Calculated properties

ZrBr4 adsorbed on Si-terminated ZrSi2(021) (axes c < a < b) / rev-vdW-DF2 / minimum adsorbate–surface Zr–Si distance: 2.82 angstrom / minimum Zr-Zr bond length between adsorbate and surface: 3.71 angstrom / minimum adsorbate–surface Br–Zr distance: 2.84 angstrom / longest Zr-Br bond length in the adsorbate: 2.67 angstrom